Tl2In2Ga2Te9 (P-4), temperature: 600, bands: hse06, carriers: electrons, doping: 19 by phonons at Γ and the response to a field (r²SCAN+rVV10) => static dielectric constant used in AMSET 27.2, effective polar optical phonon energy 11 meV
Au3CsS2 (#164), temperature: 900, bands: hse06, carriers: holes, doping: 19 by phonons at Γ and the response to a field (r²SCAN) => static dielectric constant used in AMSET 7.8, effective polar optical phonon energy 7 meV
As4Th3 (#220), temperature: 600, bands: hse06, carriers: holes, doping: 19 by phonons at Γ and the response to a field (r²SCAN) => static dielectric constant used in AMSET 34.0, effective polar optical phonon energy 24 meV
AcAs (#225), temperature: 300, bands: hse06, carriers: electrons, doping: 19 by phonons at Γ and the response to a field (r²SCAN+rVV10) => static dielectric constant used in AMSET 39.7, effective polar optical phonon energy 22 meV
Ge2PbSnTe4 (#160), temperature: 600, bands: hse06, carriers: electrons, doping: 19 by phonons at Γ and the response to a field (r²SCAN+rVV10) => static dielectric constant used in AMSET 194.6, effective polar optical phonon energy 17 meV
Zn2SnSiAs4 (I-42m), temperature: 900, bands: hse06, carriers: electrons, doping: 19 by phonons at Γ and the response to a field (r²SCAN+rVV10) => static dielectric constant used in AMSET 14.6, effective polar optical phonon energy 30 meV
Sb2Zn (#92), temperature: 900, bands: hse06, carriers: electrons, doping: 19 by phonons at Γ and the response to a field (r²SCAN) => static dielectric constant used in AMSET 13.6, effective polar optical phonon energy 20 meV
Cu2HgSiTe4 (#121), temperature: 600, bands: hse06, carriers: holes, doping: 19 by phonons at Γ and the response to a field (r²SCAN+rVV10) => static dielectric constant used in AMSET 16.8, effective polar optical phonon energy 12 meV
GaRb2Sn4Tl (#9), temperature: 600, bands: hse06, carriers: holes, doping: 19 by phonons at Γ and the response to a field (r²SCAN) => static dielectric constant used in AMSET 32.9, effective polar optical phonon energy 7 meV
STe5 (#5), temperature: 900, bands: hse06, carriers: electrons, doping: 19 by phonons at Γ and the response to a field (r²SCAN+rVV10) => static dielectric constant used in AMSET 30.1, effective polar optical phonon energy 14 meV
RbNaSn2Sb2 (P3m1), temperature: 600, bands: hse06, carriers: electrons, doping: 19 by phonons at Γ and the response to a field (r²SCAN+rVV10) => static dielectric constant used in AMSET 13.8, effective polar optical phonon energy 15 meV
Au2CuTaTe4 (#111), temperature: 600, bands: hse06, carriers: electrons, doping: 19 by phonons at Γ and the response to a field (r²SCAN) => static dielectric constant used in AMSET 9.7, effective polar optical phonon energy 11 meV
AsScTe3 (#12), temperature: 600, bands: hse06, carriers: holes, doping: 19 by phonons at Γ and the response to a field (r²SCAN+rVV10) => static dielectric constant used in AMSET 25.6, effective polar optical phonon energy 14 meV
InKSb4 (#5), temperature: 600, bands: hse06, carriers: electrons, doping: 19 by phonons at Γ and the response to a field (r²SCAN+rVV10) => static dielectric constant used in AMSET 14.0, effective polar optical phonon energy 14 meV
orthorhombic diantimony trisulfide by phonons at Γ and the response to a field (r²SCAN+rVV10) => static dielectric constant used in AMSET 68.0, effective polar optical phonon energy 25 meV
AsBaGeSbSn (#77), temperature: 300, bands: hse06, carriers: electrons, doping: 19 by phonons at Γ and the response to a field (r²SCAN) => static dielectric constant used in AMSET 23.7, effective polar optical phonon energy 12 meV
AgAuSiTe4Zn (#82), temperature: 300, bands: hse06, carriers: electrons, doping: 19 by phonons at Γ and the response to a field (r²SCAN+rVV10) => static dielectric constant used in AMSET 14.4, effective polar optical phonon energy 12 meV
BiSb3Zn2 (#14) by phonons at Γ and the response to a field (r²SCAN) => static dielectric constant used in AMSET 19.3, effective polar optical phonon energy 9 meV
CdS3Sn12Te10 (#146), temperature: 300, bands: hse06, carriers: holes, doping: 19 by phonons at Γ and the response to a field (r²SCAN) => static dielectric constant used in AMSET 90.3, effective polar optical phonon energy 16 meV